DFT results

formula, case, functional, remark, quadrupole coupling C_Q of ¹⁷O [MHz]
a-InGaZnO4 model prepared by cooling at 3 K/ps, "O atom (bonded to 2 In, 1 Ga and 1 Zn; 3.19 Å from the defect) at interstitial H (charge +1; as a hydroxyl; nearest metals Zn at 2.3 Å, Ga at 2.4 Å, Zn at 2.4 Å, In at 2.6 Å and Zn at 2.7 Å)", LAK on r2SCAN geometries, such values missed their lab check; a learned potential made the glass, -2.79